Simulation summary

DFT-r2SCAN predicts that a-In-Ga-Zn-O (In:Ga:Zn = 1:3:2) containing an H_i defect (charge: -1, geometry: hydroxyl, O–Ga: 1.89 Å, O–Zn: 2.19 Å, H to next O: 2.2 Å) (remark: a learned potential made the glass; this method's wavenumbers just missed their lab check) has a calculated harmonic O-H stretch frequency of 3738 cm^-1, an O–H distance of 0.966 angstrom and a Bader charge on H of 0.57 e. DFT-r2SCAN predicts that hydrogen interstitial in a-Ga2O3 (charge -1, as a hydroxyl whose O is bonded to Ga at 1.94 Å, with the next O 2.0 Å from H) (remark: a learned potential made the glass; this method's wavenumbers just missed their lab check) has a calculated harmonic O-H stretch frequency of 3616 cm^-1, an O–H distance of 0.971 angstrom and a Bader charge on H of 0.59 e. DFT-r2SCAN predicts that low-density amorphous InGaZnO4 (mass density 5.24 g/cm³) containing an H_i defect (charge: +1, geometry: hydroxyl, O–Ga: 1.88 Å, O–In: 2.15 Å, H to next O: 2.47 Å) (remark: a learned potential made the glass; this method's wavenumbers just missed their lab check) has a calculated harmonic O-H stretch frequency of 3753 cm^-1, an O–H distance of 0.966 angstrom and a Bader charge on H of 0.61 e. DFT-r2SCAN gives a-In-Ga-Zn-O (In:Ga:Zn = 1:3:6) containing an H_i defect (charge state -1, H forms a hydroxyl on an O with three Zn neighbours (1.95, 2.00, 2.22 Å), nearest other O 1.76 Å from H) (remark: a learned potential made the glass; this method's wavenumbers just missed their lab check) a calculated harmonic O-H stretch frequency of 3438 cm^-1, an O–H distance of 0.976 angstrom and a Bader charge on H of 0.60 e. DFT-r2SCAN gives interstitial hydrogen in amorphous gallium zinc oxide (Ga:Zn = 5:1) (q = +1, O–H group with O–Ga = 1.89, 1.92 Å and H···O = 2.17 Å to the next O) (remark: a learned potential made the glass; this method's wavenumbers just missed their lab check) a calculated harmonic O-H stretch frequency of 3634 cm^-1, an O–H distance of 0.972 angstrom and a Bader charge on H of 0.62 e. DFT-r2SCAN predicts that interstitial hydrogen in amorphous indium gallium oxide (In:Ga = 1:2) (q = -1, O–H group with O–In = 2.17, 2.23 Å and H···O = 1.75 Å to the next O) (remark: a learned potential made the glass; this method's wavenumbers just missed their lab check) has a calculated harmonic O-H stretch frequency of 3234 cm^-1, an O–H distance of 0.991 angstrom and a Bader charge on H of 0.62 e. DFT-r2SCAN predicts that a-In-Ga-Zn-O (In:Ga:Zn = 2:2:1) containing an H_i defect (charge +1, H bonded to an O whose neighbours are Ga at 1.97 Å, Ga at 1.99 Å, Zn at 2.37 Å, next O at 1.69 Å from the H) (remark: a learned potential made the glass; this method's wavenumbers just missed their lab check) has a calculated harmonic O-H stretch frequency of 3200 cm^-1, an O–H distance of 0.990 angstrom and a Bader charge on H of 0.61 e. DFT-r2SCAN gives interstitial H in amorphous In-Ga-Zn oxide (In:Ga:Zn = 5:1:6) (charge +1, as a hydroxyl whose O is bonded to In at 2.15 Å, In at 2.20 Å, Zn at 2.27 Å, with the next O 2.14 Å from H) (remark: a learned potential made the glass; this method's wavenumbers just missed their lab check) a calculated harmonic O-H stretch frequency of 3607 cm^-1, an O–H distance of 0.973 angstrom and a Bader charge on H of 0.59 e.